Within harmonic transition-state theory on r2SCAN+rVV10//rev-vdW-DF2, the reaction CH3OH* → CH3O* + H* on Ir(211) precovered with 1.6 (MeCp) per nm² (1.82 nm² cell) (remark: the same calculation in rev-vdW-DF2 missed its lab check on clean surfaces' barriers; any barrier to entering the layer is left out) is found to have a log10 of the reactive sticking coefficient at 300 °C, neglecting site blocking by the layer of 0.0.